Within HSE06, interstitial N in tetragonal PbTiO3 (P4mm) (remark: this charge state isn't settled) is found to have a closest nitrogen–oxygen distance, charge state +3 of 1.25 Å, a closest nitrogen–oxygen distance, charge state 0 of 1.33 Å, a closest nitrogen–oxygen distance, charge state -1 of 1.42 Å and a closest nitrogen–titanium distance, charge state -3 of 1.87 Å.
N on O's site in HfZrO4 (P-1) (an ordered alloy, on the 2i site with 1 Hf + 2 Zr + 1 O neighbours at a mean 2.20 Å) was studied in r2SCAN, where its closest nitrogen–oxygen distance, charge state +5 equals 1.27 Å, its displacement of N from the lattice site in charge state +5 equals 2.18 Å, its closest nitrogen–oxygen distance, charge state +4 equals 1.36 Å, its displacement of N from the lattice site in charge state +4 equals 2.14 Å, its closest nitrogen–oxygen distance, charge state +2 equals 1.39 Å and its displacement of N from the lattice site in charge state +2 equals 0.94 Å.
Substitutional nitrogen on the oxygen site (NO) in α-aluminum(III) oxide was studied in DD-RSH-CAM (remark: this charge state isn't settled), where its closest nitrogen–oxygen distance, charge state +5 equals 1.23 Å, its displacement of N from the lattice site in charge state +5 equals 1.55 Å, its closest nitrogen–oxygen distance, charge state +4 equals 1.33 Å, its displacement of N from the lattice site in charge state +4 equals 1.55 Å, its closest nitrogen–aluminum distance, charge state 0 equals 1.90 Å and its displacement of N from the lattice site in charge state 0 equals 0.05 Å.
Within r2SCAN, substitutional nitrogen on the oxygen site (NO) in corundum-type gallium sesquioxide (remark: this charge state isn't settled) is found to have a closest nitrogen–oxygen distance, charge state +5 of 1.28 Å, a displacement of N from the lattice site in charge state +5 of 1.57 Å, a closest nitrogen–gallium distance, charge state -1 of 1.88 Å and a displacement of N from the lattice site in charge state -1 of 0.05 Å.
Within HSE06, N on O's site in rutile TiO2 (P42/mnm) (remark: this charge state isn't settled) is found to have a closest nitrogen–oxygen distance, charge state +5 of 1.38 Å, a displacement of N from the lattice site in charge state +5 of 1.75 Å, a closest nitrogen–oxygen distance, charge state +4 of 1.33 Å, a displacement of N from the lattice site in charge state +4 of 1.35 Å, a closest nitrogen–titanium distance, charge state -1 of 1.87 Å and a displacement of N from the lattice site in charge state -1 of 0.01 Å.
Within HSE06, a nitrogen interstitial defect (N$_{i}$) in ZrO$_2$ (zirconium(IV) oxide) (Pca2$_1$, no. 29) is found to have a closest nitrogen–oxygen distance, charge state +3 of 1.40 Å, a closest nitrogen–oxygen distance, charge state +1 of 1.39 Å, a closest nitrogen–oxygen distance, charge state 0 of 1.32 Å, a closest nitrogen–oxygen distance, charge state -1 of 1.44 Å and a closest nitrogen–zirconium distance, charge state -3 of 2.05 Å.
Interstitial N in alpha-TeO2 (P41212) was studied in HSE06 (remark: this charge state isn't settled), where its closest nitrogen–oxygen distance, charge state +3 equals 1.24 Å, its closest nitrogen–oxygen distance, charge state 0 equals 1.26 Å and its closest nitrogen–tellurium distance, charge state -3 equals 1.95 Å.
N on O's site in ferroelectric LiNbO3 (R3c) was studied in DD-RSH-CAM, where its closest nitrogen–oxygen distance, charge state +5 equals 1.22 Å, its displacement of N from the lattice site in charge state +5 equals 1.53 Å, its closest nitrogen–oxygen distance, charge state +4 equals 1.32 Å, its displacement of N from the lattice site in charge state +4 equals 1.57 Å, its closest nitrogen–niobium distance, charge state -1 equals 1.81 Å and its displacement of N from the lattice site in charge state -1 equals 0.05 Å.